Calculated properties

| compound | symmetry | case | functional | remark | nearest-neighbour distance dNN of Ir (neighbour: Se), charge +4 [Å] | displacement of Ir from the lattice site in charge state +4 [Å] | nearest-neighbour distance dNN of Ir (neighbour: Se), charge +3 [Å] | displacement of Ir from the lattice site in charge state +3 [Å] | nearest-neighbour distance dNN of Ir (neighbour: Se), charge +2 [Å] | displacement of Ir from the lattice site in charge state +2 [Å] |
|---|---|---|---|---|---|---|---|---|---|---|
| orthorhombic Sb2Se3 | Pnma | Ir on Sb's site, on the 4c site with 6 Se neighbours at a mean 2.95 Å | HSE | this charge state isn't settled | 2.42 | 1.10 | 2.43 | 1.08 | 2.44 | 1.15 |